Formula & Space group & System & Method & Result \\
\hline
ZnNbO3F & C2/m & at 600 K & r2SCAN & lattice thermal conductivity along the a axis 1.9 W/m·K; κL,b 3.4 W/m·K; lattice thermal conductivity κl in the c direction 3.1 W/m·K \\
NaCl-type scandium monosulfide & - & Sc 2p XPS peak, reference: scandium, in space group 194 & r2SCAN & Fermi-level-referenced binding energy (BE) 399.11 eV; chemical shift of the core level 0.81 eV; initial-state contribution to the binding energy shift 1.14 eV; relaxation contribution to the binding energy shift -0.32 eV \\
RhPS & No. 198 & - & r2SCAN & ω_max 489 cm-1; frequency of the uppermost LO branch as q → 0 473 cm-1; ⟨ωph⟩ 306 cm-1; equivalent Debye temperature for the first phonon frequency moment 586 K; largest phonon DOS gap 22 cm-1; zero-point energy 56.8 meV per atom \\
LaZn₃As₃ & No. 62 & - & r2SCAN & Frohlich constant for electrons 0.502; binding energy of the electron polaron 11 meV; polaronic electron mass 0.37 m_0; hole Fröhlich coupling constant 0.569; hole polaron binding energy 12 meV; hole effective mass including the polaron correction 0.44 m_0 \\